Calculated properties

| formula | system | functional | remark | result |
|---|---|---|---|---|
| Cu(111) surface under thermal ALD of Cu with [CuCl]3 and B2H6 supplied in turn | doses: 10 Pa for 2 s then 100 Pa for 10 s, with 5 s purges | a mean-field microkinetic model on RPBE//rev-vdW-DF2 (worse than guessing on published processes) | this model missed its lab check; growth may be false or begin too cold, as the functionals may put it too far downhill | lowest temperature of the ALD window (scanned from 50 to 400 °C) 50 °C; highest temperature of the ALD window (scanned from 50 to 400 °C) 200 °C |
| thermal ALD of Ru on Ru(0001) from RuF5, then NH3, then H2 | doses: 10 Pa for 2 s then 100 Pa for 10 s then 100 Pa for 10 s, with 5 s purges | a mean-field microkinetic model on rev-vdW-DF2 (worse than guessing on published processes) | this model missed its lab check; by-products leave only because the model's crowding weakens their binding; the window has gaps; near this end, the outcome rests on a by-product's vapour pressure, which is very unsure | lowest temperature of the ALD window (scanned from 50 to 400 °C) 100 °C |
| Rh(211) surface under thermal ALD of Rh with [RhCl(CO)2]2 and HCOOH supplied in turn | doses: 10 Pa for 2 s then 100 Pa for 10 s, with 5 s purges | a mean-field microkinetic model on optB88-vdW//rev-vdW-DF2 (worse than guessing on published processes) | this model missed its lab check; every site acts as a step edge in the model; the model has no sink for the precursor's carbon, so any that stays limits growth; near this end, growth that counts as self-limited may still rise with the dose; near this end, growth may be false, as it's under a layer whose volatility is assumed | lowest temperature of the ALD window (scanned from 50 to 400 °C) 225 °C |
| thermal atomic layer deposition of iridium on Ir(211) from alternating pulses of Ir(hfac)(CO)2 and N2H4 | doses: 10 Pa for 2 s then 100 Pa for 10 s, with 5 s purges, hfac: hexafluoroacetylacetonate | a mean-field microkinetic model on rev-vdW-DF2 (worse than guessing on published processes) | this model missed its lab check; every site acts as a step edge in the model; the precursor already loosens a ligand as it lands; the model has no sink for the precursor's carbon, so any that stays limits growth; the precursor may go on decomposing, so the real window may end far lower; the film may be impure | lowest temperature of the ALD window (scanned from 50 to 400 °C) 325 °C |
| thermal ALD of Ni on Ni(111) from NiCp2, then H2O2 | doses: 10 Pa for 2 s then 100 Pa for 10 s, with 5 s purges | a mean-field microkinetic model on optB88-vdW//rev-vdW-DF2 (worse than guessing on published processes) | this model missed its lab check; the model has no sink for the precursor's carbon, so any that stays limits growth | lowest temperature of the ALD window (scanned from 50 to 400 °C) 275 °C |